DFT results

Formula; Space group; Functional; Remark; E_f [eV per atom]
monoclinic Y-Ru-Ga compound Y2Ru2Ga3; C2/m; DFT (PBEsol); -; -0.6
monoclinic Al2Te5 (aluminum telluride); C2/m; BLYP; doubtful: it includes the strain energy of another functional's geometry; -0.1
rhombohedral RbNa2Ag3P2 (rubidium sodium silver phosphide); R-3m; PBEsol+D3; -; -0.3
tetragonal Hf-Ta-In compound Hf3Ta3In2; I4mm; r2SCAN+SOC; -; -0.1
rhombohedral MgSiCl6; R-3; r2SCAN-L; -; -1.4
hexagonal Nb4B2GeSe; P-6m2; MS-PBEl; doubtful: it includes the strain energy of another functional's geometry; -0.6
hexagonal Sc2O (scandium oxide); P6_3mc; DFT (PBEsol); -; -2.0
tetragonal ScIrPdB2 (scandium iridium palladium boride); I-4m2; HSE06 hybrid DFT; -; -0.7
rhombohedral Y3BiO6 (yttrium bismuth oxide); R-3; AM05; doubtful: it includes the strain energy of another functional's geometry; -2.9
trigonal Pb3SnZn2Te6 (lead tin zinc telluride); P3m1; PET-OMat-S (machine-learned potential); -; -0.3
AlSn2NbO6; Amm2; AM05; doubtful: it includes the strain energy of another functional's geometry; -2.1
orthorhombic LaCe5IrSe2 (lanthanum cerium iridium selenide); Amm2; HSE06 hybrid DFT; doubtful: it includes the strain energy of another functional's geometry; -1.0